{"formula": "InTeSe", "sg": "P2₁/c", "xc": "HSE06 with spin-orbit coupling", "excess of the least direct gap over the band gap by HSE06 with spin-orbit coupling [eV]": 0.12, "narrowing of HSE06's band gap by spin-orbit coupling [eV]": 0.02}
{"formula": "CdZnMo₂N₄", "sg": "P3̄m1", "xc": "HSE06 with spin-orbit coupling", "excess of the least direct gap over the band gap by HSE06 with spin-orbit coupling [eV]": 1.40, "narrowing of HSE06's band gap by spin-orbit coupling [eV]": 0.00}
{"formula": "SnGeTeSe", "sg": "R3m", "xc": "HSE06 with spin-orbit coupling", "excess of the least direct gap over the band gap by HSE06 with spin-orbit coupling [eV]": 0.06, "narrowing of HSE06's band gap by spin-orbit coupling [eV]": 0.08}
{"formula": "wurtzite GeSi", "sg": "P63mc", "xc": "HSE06 with spin-orbit coupling", "excess of the least direct gap over the band gap by HSE06 with spin-orbit coupling [eV]": 0.17, "narrowing of HSE06's band gap by spin-orbit coupling [eV]": 0.07}
{"formula": "β-SnSe", "sg": "Cmcm", "xc": "HSE06 with spin-orbit coupling", "excess of the least direct gap over the band gap by HSE06 with spin-orbit coupling [eV]": 0.11, "narrowing of HSE06's band gap by spin-orbit coupling [eV]": 0.03}
{"formula": "ZrO₂", "sg": "Pbcn", "xc": "HSE06 with spin-orbit coupling", "excess of the least direct gap over the band gap by HSE06 with spin-orbit coupling [eV]": 0.00, "narrowing of HSE06's band gap by spin-orbit coupling [eV]": 0.00}
{"formula": "Li₃Ti₄Pt₄In₃Sn", "sg": "R3m", "xc": "HSE06 with spin-orbit coupling", "excess of the least direct gap over the band gap by HSE06 with spin-orbit coupling [eV]": 0.15, "narrowing of HSE06's band gap by spin-orbit coupling [eV]": 0.05}
{"formula": "MgTeSe", "sg": "Pmn2₁", "xc": "HSE06 with spin-orbit coupling", "excess of the least direct gap over the band gap by HSE06 with spin-orbit coupling [eV]": 0.00, "narrowing of HSE06's band gap by spin-orbit coupling [eV]": 0.12}